DFT results

Task: estimate the AM05 result for PdZn4 [#71] (on the lattice of PdCu4).
Answer: density of electronic states g(E) within roughly 0.2 eV on either side of the Fermi level 0.265 states/eV per atom

Task: estimate the r2SCAN result for Bi2MgO4 [#12] (at 3 GPa).
Answer: calculated energy gap 2.05 eV